Calculated properties

TiAs2O5 (space group P21/c) by DFT (r2SCAN) -> theoretical derivative of the energy gap with respect to ln V 0.83 eV, theoretical derivative of the smallest direct bandgap with respect to ln V 0.70 eV
ZrTaVIr3Sn2Bi (space group Cm) by DFT (r2SCAN) -> theoretical derivative of the energy gap with respect to ln V -0.57 eV, bandgap shift per unit pressure 3.4 meV per GPa, theoretical derivative of the smallest direct bandgap with respect to ln V -1.42 eV